Relaxed structures from a DFT study of interstitial Cu at the P core of the Lomer edge dislocation in GaP (F-43m)

They can include metastable forms and reference structures, such as a clean host or a free molecule. Learned potentials proposed many of the starting structures, and made any amorphous part.

The defect in the dipole's cell (CuGa280P280, charge +1), relaxed in r2SCAN:
561
Lattice="19.1433 -19.3605 -1.9294 19.1434 19.3605 1.9258 0 0 15.4207" pbc="T T T"
Ga 19.216 -17.227 -0.002
P 17.367 -15.862 -0.002
P 21.226 -15.893 -0.002
Ga 19.657 -11.765 -0.002
Ga 23.494 -11.799 -0.002
Ga 15.907 -11.665 -0.001
Ga 12.145 -11.505 -0.001
P 25.493 -10.455 -0.003
P 21.593 -10.386 -0.003
P 10.206 -10.254 -0.001
P 14.076 -10.259 -0.001
P 17.82 -10.335 -0.002
Ga 8.297 -6.415 -0.001
Ga 12.119 -6.412 -0.001
Ga 15.871 -6.309 -0.001
Ga 19.59 -6.22 -0.002
Ga 23.444 -6.209 -0.003
Ga 27.367 -6.132 -0.003
Ga 31.302 -6.142 -0.007
P 10.206 -5.159 -0.001
P 6.46 -5.023 -0.002
P 13.954 -5.023 -0.001
P 17.656 -4.84 -0.002
P 21.466 -4.827 -0.002
P 25.349 -4.772 -0.003
P 33.332 -4.788 -0.015
P 29.34 -4.661 -0.004
Ga 9.005 -1.189 -0.002
Ga 11.424 -1.192 -0.001
Ga 5.348 -0.789 -0.005
Ga 15.092 -0.791 -0.002
Ga 1.533 -0.691 -0.035
Ga 18.945 -0.715 -0.002
Ga 22.827 -0.671 -0.002
Ga 35.788 -0.703 -0.046
Ga 26.774 -0.577 -0.004
Ga 31.894 -0.578 -0.009
P 18.817 -18.628 1.92
Ga 17.586 -14.496 1.926
Ga 21.408 -14.532 1.932
P 23.415 -13.193 1.928
P 19.546 -13.135 1.926
P 15.835 -12.991 1.926
Ga 10.207 -8.963 1.927
Ga 14.067 -8.965 1.926
Ga 17.822 -8.994 1.926
Ga 21.596 -8.996 1.926
Ga 25.48 -9.025 1.925
Ga 29.343 -9.04 1.925
P 8.272 -7.704 1.927
P 12.14 -7.703 1.926
P 15.946 -7.624 1.926
P 19.688 -7.59 1.926
P 23.528 -7.613 1.925
P 27.413 -7.566 1.925
Ga 10.205 -3.88 1.927
Ga 6.581 -3.718 1.927
Ga 13.838 -3.716 1.926
Ga 17.463 -3.483 1.926
Ga 21.281 -3.453 1.926
Ga 25.212 -3.376 1.925
Ga 33.37 -3.429 1.925
Ga 29.315 -3.232 1.925
P 8.45 -2.423 1.927
P 11.963 -2.43 1.927
P 4.92 -2.122 1.927
P 15.496 -2.128 1.926
P 19.283 -2.065 1.926
P 35.506 -2.084 1.925
P 23.139 -2.033 1.925
P 27.139 -1.929 1.925
P 31.514 -1.924 1.925
Cu 37.479 -0.683 1.926
Ga 7.877 1.836 1.927
Ga 12.561 1.829 1.926
Ga 3.918 2.028 1.927
Ga 16.531 2.011 1.926
Ga 20.389 2.057 1.926
Ga 24.173 2.118 1.926
Ga 34.534 2.122 1.923
Ga 27.699 2.575 1.925
Ga 31 2.576 1.925
P 10.211 2.985 1.927
P 6.008 3.339 1.927
P 14.427 3.329 1.927
P 18.375 3.439 1.926
P 22.193 3.491 1.926
P 25.757 3.77 1.925
P 32.947 3.77 1.924
P 29.35 4.121 1.925
Ga 8.268 7.416 1.927
Ga 12.145 7.412 1.926
Ga 16.065 7.551 1.926
Ga 19.903 7.585 1.926
Ga 23.651 7.688 1.925
Ga 27.412 7.854 1.925
P 10.206 8.88 1.926
P 14.065 8.901 1.926
P 17.965 8.969 1.926
P 21.738 9.022 1.925
P 25.48 9.1 1.925
Ga 23.691 13.048 1.925
Ga 16.102 13.138 1.926
Ga 19.971 13.126 1.924
P 18.09 14.521 1.91
P 21.898 14.519 1.919
Ga 19.178 -17.267 3.894
P 17.361 -15.862 3.85
P 21.199 -15.913 3.853
Ga 19.656 -11.766 3.855
Ga 23.495 -11.798 3.856
Ga 15.907 -11.666 3.854
Ga 12.145 -11.505 3.854
P 25.493 -10.455 3.854
P 21.593 -10.386 3.853
P 10.206 -10.254 3.854
P 14.076 -10.259 3.854
P 17.82 -10.335 3.854
Ga 8.297 -6.415 3.855
Ga 12.119 -6.412 3.854
Ga 15.871 -6.309 3.854
Ga 19.589 -6.221 3.853
Ga 23.444 -6.21 3.853
Ga 27.367 -6.132 3.853
Ga 31.302 -6.142 3.857
P 10.206 -5.159 3.854
P 6.46 -5.023 3.855
P 13.955 -5.023 3.854
P 17.656 -4.84 3.853
P 21.466 -4.828 3.853
P 25.349 -4.773 3.853
P 33.332 -4.788 3.865
P 29.34 -4.661 3.853
Ga 9.005 -1.189 3.855
Ga 11.424 -1.191 3.855
Ga 5.348 -0.789 3.86
Ga 15.092 -0.791 3.854
Ga 1.533 -0.691 3.89
Ga 18.945 -0.715 3.854
Ga 22.827 -0.671 3.853
Ga 35.789 -0.701 3.896
Ga 26.774 -0.577 3.854
Ga 31.895 -0.578 3.858
P 7.439 0.52 3.855
P 12.992 0.514 3.854
P 3.558 0.685 3.858
P 16.896 0.666 3.853
P 20.77 0.712 3.853
P 24.654 0.784 3.853
P 34.027 0.796 3.851
P 28.226 1.292 3.852
P 30.465 1.298 3.853
Ga 10.21 4.45 3.855
Ga 6.159 4.721 3.857
Ga 14.264 4.711 3.854
Ga 18.162 4.805 3.854
Ga 21.975 4.85 3.854
Ga 25.659 5.092 3.853
Ga 33.042 5.096 3.852
Ga 29.349 5.368 3.853
P 8.251 5.972 3.855
P 12.168 5.968 3.854
P 16.152 6.157 3.854
P 20.015 6.219 3.854
P 23.721 6.364 3.853
P 27.417 6.572 3.853
P 31.283 6.572 3.852
Ga 14.068 10.328 3.854
Ga 17.96 10.354 3.854
Ga 21.737 10.359 3.853
Ga 25.491 10.392 3.853
P 16.026 11.742 3.854
P 23.61 11.736 3.853
P 12.134 11.791 3.854
P 19.868 11.765 3.854
Ga 18.245 15.845 3.854
Ga 22.127 15.847 3.853
P 20.3 17.317 3.853
P 18.795 -18.651 5.785
Ga 17.584 -14.5 5.784
Ga 21.402 -14.544 5.785
P 23.41 -13.198 5.781
P 19.545 -13.138 5.781
P 15.835 -12.993 5.781
Ga 10.207 -8.963 5.782
Ga 14.067 -8.965 5.781
Ga 17.822 -8.994 5.782
Ga 21.595 -8.996 5.781
Ga 25.48 -9.025 5.781
Ga 29.344 -9.039 5.782
P 8.273 -7.704 5.782
P 12.14 -7.703 5.781
P 15.946 -7.624 5.781
P 19.688 -7.59 5.781
P 23.528 -7.613 5.781
P 27.414 -7.566 5.781
Ga 10.208 -3.88 5.782
Ga 6.583 -3.716 5.784
Ga 13.839 -3.716 5.782
Ga 17.464 -3.483 5.781
Ga 21.282 -3.453 5.781
Ga 25.216 -3.375 5.78
Ga 33.457 -3.382 5.788
Ga 29.332 -3.23 5.781
P 8.454 -2.425 5.782
P 11.964 -2.429 5.783
P 4.925 -2.125 5.784
P 15.497 -2.128 5.781
P 19.284 -2.065 5.781
P 35.553 -2.055 5.803
P 23.141 -2.033 5.781
P 27.146 -1.93 5.781
P 31.539 -1.93 5.784
Ga 7.871 1.836 5.785
Ga 12.56 1.829 5.782
Ga 3.906 2.024 5.793
Ga 16.531 2.011 5.781
Ga 20.389 2.057 5.781
Ga 24.173 2.117 5.781
Ga 34.525 2.123 5.787
Ga 27.699 2.574 5.781
Ga 30.999 2.577 5.782
P 10.209 2.985 5.782
P 6.001 3.336 5.785
P 14.427 3.329 5.782
P 18.375 3.439 5.781
P 22.192 3.491 5.781
P 25.756 3.77 5.781
P 32.942 3.773 5.78
P 29.349 4.121 5.78
Ga 8.268 7.416 5.783
Ga 12.145 7.412 5.782
Ga 16.065 7.551 5.782
Ga 19.903 7.585 5.781
Ga 23.651 7.688 5.781
Ga 27.412 7.854 5.78
P 10.206 8.88 5.783
P 14.065 8.901 5.782
P 17.965 8.969 5.782
P 21.738 9.022 5.781
P 25.48 9.1 5.78
Ga 23.691 13.048 5.781
Ga 16.102 13.138 5.783
Ga 19.971 13.126 5.783
P 18.09 14.52 5.798
P 21.898 14.519 5.788
Ga 19.178 -17.291 7.708
P 17.368 -15.867 7.708
P 21.191 -15.917 7.708
Ga 19.656 -11.768 7.708
Ga 23.493 -11.801 7.708
Ga 15.907 -11.666 7.709
Ga 12.145 -11.505 7.709
P 25.492 -10.456 7.708
P 21.593 -10.387 7.708
P 10.206 -10.254 7.709
P 14.076 -10.259 7.709
P 17.82 -10.336 7.709
Ga 8.297 -6.415 7.71
Ga 12.12 -6.413 7.709
Ga 15.871 -6.309 7.709
Ga 19.59 -6.22 7.708
Ga 23.445 -6.209 7.708
Ga 27.372 -6.129 7.708
Ga 31.314 -6.132 7.709
P 10.207 -5.159 7.71
P 6.461 -5.024 7.71
P 13.955 -5.023 7.71
P 17.656 -4.84 7.709
P 21.467 -4.827 7.708
P 25.351 -4.772 7.708
P 33.342 -4.777 7.712
P 29.345 -4.659 7.709
Ga 9.002 -1.188 7.71
Ga 11.423 -1.19 7.71
Ga 5.336 -0.787 7.712
Ga 15.092 -0.791 7.709
Ga 1.485 -0.709 7.715
Ga 18.946 -0.715 7.709
Ga 22.828 -0.671 7.708
Ga 35.87 -0.664 7.716
Ga 26.776 -0.576 7.708
Ga 31.911 -0.575 7.71
P 7.432 0.518 7.71
P 12.991 0.514 7.709
P 3.529 0.67 7.712
P 16.896 0.666 7.709
P 20.77 0.712 7.708
P 24.655 0.784 7.709
P 34.044 0.785 7.708
P 28.229 1.292 7.708
P 30.469 1.296 7.708
Ga 10.209 4.451 7.71
Ga 6.157 4.72 7.712
Ga 14.264 4.711 7.71
Ga 18.162 4.805 7.709
Ga 21.975 4.851 7.709
Ga 25.658 5.092 7.708
Ga 33.041 5.096 7.708
Ga 29.349 5.368 7.708
P 8.25 5.971 7.71
P 12.168 5.968 7.71
P 16.152 6.157 7.709
P 20.015 6.219 7.709
P 23.721 6.364 7.708
P 27.416 6.572 7.708
P 31.282 6.573 7.707
Ga 14.07 10.329 7.71
Ga 17.96 10.356 7.71
Ga 21.737 10.359 7.709
Ga 25.491 10.392 7.708
P 16.026 11.743 7.712
P 23.61 11.735 7.709
P 12.135 11.79 7.714
P 19.869 11.766 7.712
Ga 18.285 15.906 7.715
Ga 22.104 15.88 7.714
P 20.281 17.299 7.713
P 18.795 -18.651 9.633
Ga 17.584 -14.5 9.633
Ga 21.402 -14.544 9.632
P 23.41 -13.198 9.635
P 19.545 -13.138 9.636
P 15.835 -12.993 9.637
Ga 10.208 -8.963 9.637
Ga 14.067 -8.965 9.636
Ga 17.822 -8.994 9.636
Ga 21.596 -8.996 9.635
Ga 25.481 -9.024 9.635
Ga 29.346 -9.037 9.635
P 8.273 -7.705 9.637
P 12.141 -7.703 9.637
P 15.946 -7.625 9.637
P 19.689 -7.59 9.636
P 23.528 -7.613 9.635
P 27.415 -7.565 9.635
Ga 10.209 -3.88 9.637
Ga 6.582 -3.716 9.637
Ga 13.839 -3.715 9.637
Ga 17.465 -3.483 9.636
Ga 21.283 -3.453 9.636
Ga 25.217 -3.374 9.635
Ga 33.472 -3.374 9.635
Ga 29.338 -3.227 9.635
P 8.454 -2.425 9.637
P 11.964 -2.428 9.637
P 4.924 -2.126 9.637
P 15.497 -2.128 9.636
P 19.284 -2.065 9.636
P 23.142 -2.034 9.636
P 35.559 -2.035 9.635
P 27.147 -1.929 9.635
P 31.545 -1.93 9.635
Ga 7.868 1.835 9.637
Ga 12.56 1.829 9.637
Ga 3.897 2.02 9.638
Ga 16.531 2.011 9.636
Ga 20.389 2.057 9.636
Ga 24.173 2.117 9.636
Ga 34.528 2.124 9.634
Ga 27.7 2.574 9.635
Ga 31 2.577 9.635
P 10.209 2.984 9.637
P 5.996 3.333 9.637
P 14.427 3.329 9.637
P 18.375 3.439 9.636
P 22.193 3.491 9.636
P 25.757 3.769 9.636
P 32.944 3.772 9.635
P 29.349 4.121 9.635
Ga 8.268 7.416 9.637
Ga 12.145 7.412 9.637
Ga 16.065 7.551 9.637
Ga 19.903 7.586 9.636
Ga 23.651 7.688 9.636
Ga 27.412 7.854 9.635
P 10.206 8.88 9.638
P 14.066 8.901 9.638
P 17.965 8.97 9.637
P 21.738 9.022 9.637
P 25.48 9.1 9.636
Ga 23.691 13.05 9.636
Ga 16.108 13.149 9.637
Ga 19.971 13.136 9.637
P 18.093 14.532 9.639
P 21.904 14.521 9.637
Ga 19.177 -17.266 11.523
P 17.361 -15.862 11.566
P 21.199 -15.914 11.563
Ga 19.656 -11.766 11.562
Ga 23.495 -11.798 11.56
Ga 15.907 -11.665 11.563
Ga 12.145 -11.505 11.564
P 25.493 -10.455 11.562
P 21.593 -10.386 11.563
P 10.207 -10.254 11.565
P 14.076 -10.259 11.564
P 17.82 -10.335 11.564
Ga 8.297 -6.415 11.565
Ga 12.12 -6.413 11.564
Ga 15.871 -6.309 11.564
Ga 19.59 -6.22 11.563
Ga 23.446 -6.209 11.563
Ga 27.371 -6.13 11.562
Ga 31.314 -6.132 11.561
P 10.207 -5.159 11.565
P 6.461 -5.023 11.564
P 13.955 -5.023 11.564
P 17.656 -4.84 11.564
P 21.467 -4.827 11.563
P 25.351 -4.772 11.563
P 33.342 -4.777 11.558
P 29.345 -4.66 11.562
Ga 9.002 -1.188 11.564
Ga 11.422 -1.19 11.565
Ga 5.336 -0.787 11.563
Ga 15.092 -0.791 11.564
Ga 1.485 -0.709 11.56
Ga 18.946 -0.715 11.564
Ga 22.828 -0.671 11.563
Ga 35.87 -0.664 11.553
Ga 26.776 -0.576 11.562
Ga 31.912 -0.575 11.56
P 7.432 0.519 11.565
P 12.991 0.514 11.564
P 3.53 0.67 11.564
P 16.896 0.666 11.564
P 20.77 0.712 11.564
P 24.655 0.784 11.564
P 34.044 0.785 11.56
P 28.229 1.291 11.563
P 30.469 1.296 11.562
Ga 10.209 4.451 11.564
Ga 6.157 4.72 11.562
Ga 14.265 4.711 11.564
Ga 18.163 4.805 11.564
Ga 21.975 4.851 11.564
Ga 25.659 5.092 11.563
Ga 33.041 5.096 11.561
Ga 29.349 5.369 11.562
P 8.25 5.971 11.564
P 12.168 5.967 11.565
P 16.153 6.157 11.564
P 20.015 6.219 11.564
P 23.721 6.364 11.563
P 27.416 6.572 11.563
P 31.282 6.573 11.562
Ga 14.072 10.332 11.564
Ga 17.961 10.359 11.564
Ga 21.737 10.361 11.563
Ga 25.491 10.392 11.563
P 16.028 11.746 11.565
P 23.612 11.735 11.563
P 12.138 11.793 11.565
P 19.87 11.768 11.564
Ga 18.279 15.91 11.564
Ga 22.102 15.878 11.564
P 20.28 17.297 11.564
P 18.816 -18.629 13.497
Ga 17.585 -14.495 13.491
Ga 21.408 -14.532 13.484
P 23.415 -13.193 13.488
P 19.546 -13.135 13.491
P 15.835 -12.991 13.492
Ga 10.207 -8.963 13.492
Ga 14.067 -8.965 13.492
Ga 17.822 -8.994 13.491
Ga 21.596 -8.996 13.49
Ga 25.48 -9.025 13.49
Ga 29.344 -9.04 13.489
P 8.272 -7.704 13.492
P 12.14 -7.703 13.492
P 15.946 -7.624 13.492
P 19.688 -7.59 13.491
P 23.528 -7.613 13.49
P 27.414 -7.566 13.49
Ga 10.208 -3.88 13.492
Ga 6.583 -3.716 13.491
Ga 13.839 -3.716 13.492
Ga 17.465 -3.483 13.491
Ga 21.282 -3.453 13.491
Ga 25.216 -3.375 13.49
Ga 33.457 -3.382 13.482
Ga 29.332 -3.23 13.489
P 8.454 -2.425 13.492
P 11.965 -2.429 13.492
P 4.926 -2.125 13.492
P 15.497 -2.128 13.492
P 19.284 -2.065 13.491
P 35.553 -2.055 13.466
P 23.141 -2.033 13.491
P 27.146 -1.929 13.49
P 31.539 -1.931 13.487
Ga 7.872 1.836 13.49
Ga 12.56 1.829 13.492
Ga 3.907 2.024 13.482
Ga 16.531 2.011 13.491
Ga 20.389 2.057 13.491
Ga 24.173 2.118 13.491
Ga 34.524 2.124 13.482
Ga 27.699 2.574 13.489
Ga 30.998 2.577 13.488
P 10.21 2.985 13.492
P 6.001 3.336 13.49
P 14.427 3.329 13.492
P 18.375 3.439 13.492
P 22.192 3.491 13.491
P 25.756 3.77 13.491
P 32.942 3.773 13.49
P 29.349 4.121 13.49
Ga 8.268 7.416 13.491
Ga 12.146 7.412 13.492
Ga 16.066 7.551 13.492
Ga 19.903 7.586 13.491
Ga 23.651 7.688 13.491
Ga 27.412 7.854 13.491
P 10.207 8.88 13.491
P 14.066 8.901 13.491
P 17.965 8.97 13.491
P 21.738 9.022 13.491
P 25.48 9.1 13.491
Ga 23.691 13.05 13.49
Ga 16.108 13.149 13.492
Ga 19.971 13.136 13.49
P 18.093 14.532 13.489
P 21.904 14.521 13.49
P 7.439 0.52 15.42
P 12.992 0.514 15.419
P 3.557 0.685 15.417
P 16.896 0.666 15.419
P 20.77 0.712 15.419
P 24.654 0.784 15.419
P 34.027 0.796 15.417
P 28.226 1.292 15.418
P 30.465 1.298 15.417
Ga 10.21 4.451 15.419
Ga 6.159 4.721 15.417
Ga 14.265 4.711 15.42
Ga 18.163 4.805 15.419
Ga 21.975 4.851 15.419
Ga 25.658 5.092 15.418
Ga 33.042 5.096 15.417
Ga 29.349 5.368 15.418
P 8.251 5.972 15.419
P 12.168 5.968 15.419
P 16.152 6.157 15.419
P 20.015 6.219 15.419
P 23.721 6.365 15.418
P 27.416 6.572 15.419
P 31.283 6.572 15.418
Ga 14.07 10.329 15.419
Ga 17.96 10.356 15.419
Ga 21.737 10.36 15.418
Ga 25.491 10.392 15.419
P 16.026 11.743 15.417
P 23.61 11.735 15.418
P 12.135 11.79 15.416
P 19.869 11.766 15.416
Ga 18.285 15.906 15.413
Ga 22.105 15.88 15.413
P 20.281 17.298 15.414
